First-principles data

| Crystal | Symmetry | Method | Result |
|---|---|---|---|
| rubidium barium iodide Rb$_2$Ba$_3$I$_8$ | C2/m, No. 12 | r²SCAN+rVV10 | mean atomic volume 55.9 Å³/atom |
| Zr8O2N | P-3m1 | r²SCAN | plasma frequency 3.14 eV; root-mean-square Fermi velocity 2.91 ×10⁵ m/s; ρ$_0$ × λ 15.6 ×10⁻¹⁶ Ω m²; lowest Drude plasma frequency 2.05 eV; ħω_p (max) 3.56 eV; ρλ product along the best axis 12.3 ×10⁻¹⁶ Ω m² |
| intermetallic TaFe$_9$Al$_2$ | P4/mmm, No. 123 | r²SCAN | real part of the dielectric constant at a wavelength of 633 nm -2.9; Im(ε) at 633 nm 31 |
| intermetallic Sc$_2$Cu$_5$Zn$_{12}$ | R$\bar{3}$m, No. 166 | r²SCAN | 3d orbital population per Sc atom (occupied states) 2.2; occupied Sc 3d band centre relative to E$_F$ -1.62 eV; 3d orbital population per Cu atom (occupied states) 9.8; occupied Cu 3d band centre relative to E$_F$ -3.33 eV; 3d orbital population per Zn atom (occupied states) 10; occupied Zn 3d band centre relative to E$_F$ -7.70 eV |